Simulation summary

| Crystal | Space group | Case | Method | Remark | Result | expt. |
|---|---|---|---|---|---|---|
| MgZrNi4 | F-43m | - | r2SCAN meta-GGA | - | electrical resistivity at 300 K 23.2 μΩ-cm | - |
| Ba1 Mg1 O2 | Pmma | - | r2SCAN meta-GGA | doubtful: two programs disagree under PBEsol | atomic volume 18.7 Å^3/atom | - |
| BeO | F-43m | - | MS-B86bl | - | computed min. direct gap 7.853 eV | BeO (P63mc): band gap = 10.6 eV |
| ZnSiPSb | Cc | +1.5% biaxial strain in the (001) plane | HISS+SOC | - | computed min. direct gap 1.477 eV | - |